Simulation summary

| formula | case | method | remark | min E_seg vs. substitutional solute in bulk Cu (E_seg < 0: segregation favored) [eV] |
|---|---|---|---|---|
| chlorine at the Σ3 (112)[1-10] symmetric tilt grain boundary in fcc copper | 1 solute atom per 0.63 nm² | PBEsol | the same calculation in r2SCAN missed its lab check | -0.52 |